{"compound": "SiH* on Ru(0001)", "method": "rev-vdW-DF2", "net Bader charge on the adsorbate [e]": 0.44, "work function change on adsorption (one adsorbate per 1.02 nm²) [eV]": -0.11, "highest harmonic wavenumber of the adsorbate [cm-1]": 2090}
{"compound": "RhH* on Rh(111)", "method": "rev-vdW-DF2", "net Bader charge on the adsorbate [e]": -0.03, "work function change on adsorption (one adsorbate per 1.01 nm²) [eV]": -0.39, "highest harmonic wavenumber of the adsorbate [cm-1]": 1434}
{"compound": "SiH adsorbed on the Mo(110) surface precovered with 14.3 × 10^14 Si atoms/cm²", "system": "surface cell area 1.12 nm²", "method": "rev-vdW-DF2", "remark": "the surface itself rearranges", "net Bader charge on the adsorbate [e]": -0.12, "work function change on adsorption [eV]": -0.07, "highest harmonic wavenumber of the adsorbate [cm-1]": 2087}
{"compound": "HNMe2 adsorbed on α-cristobalite SiO2(101) with 4.9 Si-CH3 per nm²", "system": "molecular adsorption, coverage 0.61 nm⁻²", "method": "r2SCAN+rVV10", "net Bader charge on the adsorbate [e]": 0.01, "vacuum level shift on adsorption [eV]": 0.03}
{"compound": "H2O2 on Ir(111) precovered with 0.25 ML O in fcc sites, (2×2) cell", "system": "molecular adsorption, coverage 0.98 nm⁻²", "method": "r2SCAN+rVV10", "remark": "at best metastable, as a reacted form is lower in r2SCAN+rVV10", "net Bader charge on the adsorbate [e]": 0.08, "work function change on adsorption [eV]": -0.12}
{"compound": "CHF3 adsorbed on Si(111), with one H on each top Si atom", "system": "coverage 0.87 per nm², intact", "method": "r2SCAN+rVV10", "net Bader charge on the adsorbate [e]": -0.03, "vacuum level shift on adsorption [eV]": 0.38}